DFT results

At the HISS + transition-state theory with r2SCAN prefactors level, hydrogen interstitial (H_i) in amorphous In-Zn oxide with In:Zn = 5:1 (174-atom supercell, sample 6) (remark: a learned potential made the glass; the activation energy is too high, to judge by measurements) shows a log10 of the pre-exponential factor of the diffusion coefficient in cm²/s, q = +1, from 100 to 400 °C of -1.0.
At the r2SCAN + transition-state theory level, a-In-Ga-Zn-O (In:Ga:Zn = 1:1:4) containing an H_i defect (156-atom supercell, sample 5) (remark: a learned potential made the glass; the activation energy is too high, to judge by measurements) shows a log10 of the pre-exponential factor of the diffusion coefficient in cm²/s, q = +1, from 100 to 400 °C of -1.0.